Simulation summary

HgTl<sub>2</sub>PbCl<sub>4</sub> in #12 (-3% biaxial (100) strain at constant perpendicular cell length) was studied in DFT (PBEsol), where its softest optical mode frequency at q = 0 (negative if unstable) equals 21.44 1/cm, its mean high-frequency relative permittivity equals 5.962 and its mean long-wavelength refractive index equals 2.442.
corundum-type indium sesquioxide in #167 was studied in r2SCAN meta-GGA, where its formation enthalpy equals -1.8 eV/atom. As measured, it has a formation enthalpy of -925.92 kJ/mol (α, 298 K).
Within r2SCAN meta-GGA, ordered AlP<sub>0.8</sub>As<sub>0.2</sub> in #119 (-3.6% axial strain in the [100] direction) is found to have a strain energy E<sub>s</sub> of 12.09 meV per atom and an axial stress under uniaxial loading (tensile positive) of -5.197 GPa.
Within r2SCAN meta-GGA, ordered In<sub>0.25</sub>Ga<sub>0.75</sub>P<sub>0.5</sub>Sb<sub>0.5</sub> in #115 (ε<sub>biax</sub> = -2% in the (001) plane) is found to have a softest optical mode frequency at q = 0 (negative if unstable) of 50.95 1/cm.
Ag<sub>4</sub>AuSn in #5 (-1.2% axial strain in the [001] direction) was studied in r2SCAN meta-GGA, where its lattice parameter along the a axis equals 8.958 Å, its b-axis lattice constant equals 5.085 Å, its lattice parameter c equals 5.586 Å, its crystallographic density D<sub>x</sub> equals 11.36 g cm⁻³, its mean NN distance equals 2.903 Å and its min. Ag–1NN distance equals 2.902 Å.
Rh<sub>3</sub>PdGa<sub>2</sub> in #10 was studied in DFT (PBEsol), where its formation enthalpy equals -0.5 eV/atom.
Within r2SCAN meta-GGA, K<sub>2</sub>Tl<sub>3</sub>InI<sub>6</sub> in #5 is found to have a mean atomic volume of 44 Å³ per atom.
HfZrZnIn in I4/mmm (at 15 GPa) was studied in DFT-LDA, where its mean atomic volume equals 17 Å³ per atom.